- amorphous ternary oxide containing indium and zinc in a mole ratio of 5 to 1, O atom (bonded to 3 In; 3.79 Å from the defect) at an O vacancy holding one H (charge -1; as H on metal; the missing O was bonded to 3 In; nearest metals In at 1.7 Å, In at 1.9 Å, In at 2.3 Å, Zn at 3.0 Å and In at 3.8 Å): DFT (r2SCAN) (remark: not checked against measurements; a learned potential made the glass; it may ionize in a larger cell; metals trap two of the electrons, and in HSE06 such forms are almost never as stable as charge +1; without the cell's charged background, about 0.2 eV higher per unit of positive charge; with the core hole its sign may differ) initial-state ΔBE(O 1s) vs. the O mean in the defect-free film -0.02 eV, defect-induced initial-state shift in the O 1s binding energy of the same atom -0.19 eV